Simulation summary

compound & symmetry & theory & remark & result \\
\hline
triclinic Mn$_{2}$GeTaSe$_{6}$ & P-1 & r2SCAN+rVV10 & - & site magnetic moment (max.) 4.34 μ_B; saturation magnetization 0.00 T; FM stabilisation energy against the most favourable competing order -44 meV per magnetic atom \\
monoclinic Mg$_{3}$VN$_{2}$Se$_{2}$ & P2$_{1}$/m & r2SCAN+rVV10 & - & site magnetic moment (max.) 0.54 μ_B; saturation magnetization 0.00 T \\
orthorhombic GaVF$_{3}$ & Imma & r2SCAN+U & - & site magnetic moment (max.) 2.25 μ_B; saturation magnetization 0.00 T; FM stabilisation energy against the most favourable competing order -21 meV per magnetic atom \\
tetragonal TiAu$_{4}$ & I4/m & r2SCAN meta-GGA & - & site magnetic moment (max.) 0.57 μ_B; saturation magnetization 0.00 T; absolute value of the spin polarization at E$_{F}$ 0.00 %; FM stabilisation energy against the most favourable competing order -13 meV per magnetic atom \\
monoclinic Cu$_{2}$HfO$_{5}$ & C2/m & r2SCAN meta-GGA & - & site magnetic moment (max.) 0.66 μ_B; absolute value of the spin polarization at E$_{F}$ 0.00 % \\
monoclinic Ga$_{2}$V$_{4}$O$_{9}$ & C2/c & r2SCAN+U & - & site magnetic moment (max.) 1.51 μ_B; saturation magnetization 0.00 T; FM stabilisation energy against the most favourable competing order -12 meV per magnetic atom \\
tetragonal Cu$_{2}$SiO$_{4}$ & I-42m & r2SCAN+U & - & site magnetic moment (max.) 0.72 μ_B; saturation magnetization 0.00 T; FM stabilisation energy against the most favourable competing order -11 meV per magnetic atom \\
trigonal ordered VCrGa$_{0.5}$Al$_{0.5}$ & P3m1 & r2SCAN meta-GGA & - & site magnetic moment (max.) 2.79 μ_B; saturation magnetization 0.26 T; absolute value of the spin polarization at E$_{F}$ 38 % \\
KMn2Cu2AsSe2 & P4mm & r2SCAN meta-GGA & - & site magnetic moment (max.) 3.93 μ_B; saturation magnetization 0.00 T; FM stabilisation energy against the most favourable competing order -406 meV per magnetic atom \\
monoclinic MgNiTi$_{4}$N$_{6}$ & P2$_{1}$/m & r2SCAN meta-GGA & the magnetic order is undecided & site magnetic moment (max.) 0.73 μ_B; saturation magnetization 0.06 T; absolute value of the spin polarization at E$_{F}$ 14 %; FM stabilisation energy against the most favourable competing order 1 meV per magnetic atom \\
Ce2Cl5F2 & Cmmm & r2SCAN+U & the magnetic order is undecided & site magnetic moment (max.) 0.52 μ_B; saturation magnetization 0.04 T; FM stabilisation energy against the most favourable competing order 0.0 meV per magnetic atom \\
MgNiZrO4 & P4122 & r2SCAN+U & - & site magnetic moment (max.) 1.65 μ_B \\
monoclinic SrGdMnRhO$_{6}$ & Pc & r2SCAN+U & the magnetic order is undecided & site magnetic moment (max.) 6.86 μ_B; saturation magnetization 1.01 T; FM stabilisation energy against the most favourable competing order 0.0 meV per magnetic atom \\
triclinic Cu$_{2}$FeF$_{6}$ & P-1 & r2SCAN+U & - & site magnetic moment (max.) 3.46 μ_B; saturation magnetization 0.00 T; FM stabilisation energy against the most favourable competing order -22 meV per magnetic atom \\
tetragonal Mn$_{2}$GaGe & I4/mmm & r2SCAN meta-GGA & - & site magnetic moment (max.) 3.71 μ_B; saturation magnetization 0.00 T; absolute value of the spin polarization at E$_{F}$ 0.00 %; FM stabilisation energy against the most favourable competing order -130 meV per magnetic atom \\
La2PdGe2 & I41md & r2SCAN meta-GGA & - & site magnetic moment (max.) 0.10 μ_B; saturation magnetization 0.02 T; absolute value of the spin polarization at E$_{F}$ 14 %; FM stabilisation energy against the most favourable competing order 20 meV per magnetic atom \\
trigonal Ca$_{2}$FeCu$_{2}$ZnAs$_{4}$ & P3m1 & r2SCAN meta-GGA & - & site magnetic moment (max.) 3.18 μ_B; FM stabilisation energy against the most favourable competing order -277 meV per magnetic atom \\
tetragonal Ti$_{7}$Mn$_{8}$Ga & P4mm & r2SCAN meta-GGA & - & site magnetic moment (max.) 3.69 μ_B; saturation magnetization 0.20 T; absolute value of the spin polarization at E$_{F}$ 49 % \\
monoclinic ZrVTe$_{4}$ & Pc & r2SCAN+rVV10 & the magnetic order is undecided & site magnetic moment (max.) 2.54 μ_B; saturation magnetization 0.20 T; absolute value of the spin polarization at E$_{F}$ 5 %; FM stabilisation energy against the most favourable competing order 0.0 meV per magnetic atom \\
rhombohedral ZrTi$_{2}$NbVN$_{5}$ & R3m & r2SCAN meta-GGA & - & site magnetic moment (max.) 1.18 μ_B; saturation magnetization 0.00 T; absolute value of the spin polarization at E$_{F}$ 0.00 %; FM stabilisation energy against the most favourable competing order -94 meV per magnetic atom \\
monoclinic Ta$_{3}$Ni$_{2}$Ga & C2/m & r2SCAN meta-GGA & the magnetic order is undecided & site magnetic moment (max.) 0.14 μ_B; saturation magnetization 0.01 T; absolute value of the spin polarization at E$_{F}$ 4 %; FM stabilisation energy against the most favourable competing order 1 meV per magnetic atom \\
triclinic La$_{2}$BiNiO$_{6}$ & P-1 & r2SCAN+U+rVV10 & - & site magnetic moment (max.) 1.67 μ_B; saturation magnetization 0.00 T; FM stabilisation energy against the most favourable competing order -4.1 meV per magnetic atom \\
orthorhombic Mn$_{5}$Fe$_{2}$S$_{8}$ & Aea2 & r2SCAN meta-GGA & - & site magnetic moment (max.) 4.07 μ_B; saturation magnetization 0.55 T; FM stabilisation energy against the most favourable competing order -342 meV per magnetic atom \\
Cr3Pd & Pm-3n & r2SCAN meta-GGA & - & site magnetic moment (max.) 2.96 μ_B; saturation magnetization 0.00 T; absolute value of the spin polarization at E$_{F}$ 0.00 %; FM stabilisation energy against the most favourable competing order -478.5 meV per magnetic atom \\